First-principles data

DFT (PBEsol) run on Hf3NiO (space group #63) finished: density of states N(E) averaged over approximately EF ± 0.4 eV = 0.636 states/eV per atom